Simulation summary

We ran BEEF-vdW on a neutral missing lanthanum atom (site 1 of 2) in La$_{8}$Ge$_{5}$As (space group I$\bar{4}$) (28-atom cell) and found that its DOS within ~0.4 eV of E$_{F}$ is 0.635 states/eV per atom. In experiments on Fe0.5Ni0.5 (alloy, Fm-3m), the ordered moment is 2.6 μB (for Fe, neutron diffraction and magnetometry). When L10 FeNi (space group P4/mmm) is calculated with r2SCAN+rVV10, the DOS within ~0.4 eV of E$_{F}$ is 0.602 states/eV per atom, the spin polarization near the Fermi level is -57.52 % and the maximum site-projected spin moment is 2.946 Bohr magnetons. We ran DFT-r2SCAN on silicon at the nickel position in strontium lanthanum nickel oxide SrLaNiO$_{4}$ (space group I4mm) (1 in 5) and found that its DOS within ~0.4 eV of E$_{F}$ is 0.092 states/eV per atom, its spin polarization near the Fermi level is 95.06 %, its net spin magnetization integrated over the cell is 5 Bohr magnetons and its maximum site-projected spin moment is 1.168 Bohr magnetons. When the Ti-Al compound Ti$_{2}$Al (space group P6$_{3}$/mmc) is calculated with MVS, the DOS within ~0.4 eV of E$_{F}$ is 0.917 states/eV per atom.